Computed values

At the GGA-PBEsol level, tetragonal CuH<sub>2</sub>N [I-4] (at 2 GPa) shows an average volume per atom of 9.4 A^3/atom.
At the GGA-PBE level, hexagonal MnCo<sub>4</sub>In intermetallic [P6<sub>3</sub>mc] shows an average volume per atom of 13.0 A^3/atom.
According to MACE-MPA-0 (machine-learned potential), cubic perovskite strontium cobaltite [Pm-3m] (-2% isotropic strain within the (001) plane) has a strain energy per atom of 2.637 meV per atom and an average in-plane stress (σ<sub>xx</sub> + σ<sub>yy</sub>)/2 (tensile > 0) of -2.078 GPa.
At the DFT-LDA level, chalcopyrite cadmium silicon arsenide shows an orientationally averaged effective hole mass (harmonic average) of 0.079 m_0.
According to GGA-PBEsol, WCrB8 [C2/m] (+1.6% biaxial strain in the (010) plane) has an average volume per atom of 8.1 A^3/atom.
At the PET-OMat-S (machine-learned potential) level, orthorhombic ordered In<sub>0.25</sub>Ga<sub>0.75</sub>As<sub>0.5</sub>Sb<sub>0.5</sub> [Amm2] (+1.5% isotropic strain within the (010) plane) shows a strain energy per atom of 3.999 meV per atom and an average in-plane stress (σ<sub>xx</sub> + σ<sub>yy</sub>)/2 (tensile > 0) of 1.457 GPa.
At the rev-vdW-DF2 level, trigonal Mg<sub>2</sub>O<sub>5</sub>Sb<sub>2</sub> [P-3m1] shows an average electron effective mass of 0.38 m_0.
According to MACE-MPA-0 (machine-learned potential), ZrWN2 [P-6m2] has an average volume per atom of 11.1 A^3/atom.